Calculated properties

zirconium oxide (ZrO2) (Pca2_1), tungsten atom occupying a zirconium lattice site (WZr) / DD-RSH-CAM (remark: the carriers may be the host's own; a charge may not be stable; a further charge may be stable) / lowest thermodynamically stable charge state: -4 e
cubic BAs (F-43m), interstitial Cr / r2SCAN with HSE06 band edges (remark: a lower state may be missing; a further charge may be stable) / lowest thermodynamically stable charge state: 0.00 e
zinc indium gallium oxide (ZnInGaO4) (R3m), barium atom occupying a gallium lattice site (BaGa) / DD-RSH-CAM (remark: a lower state may be missing; a further charge may be stable; this method missed its lab check) / lowest thermodynamically stable charge state: -1 e
As2Se3 (C2/m), tantalum in an interstitial position (Ta_{i}) / DD-RSH-CAM (remark: a lower state may be missing; a further charge may be stable; this method missed its lab check) / lowest thermodynamically stable charge state: -1 e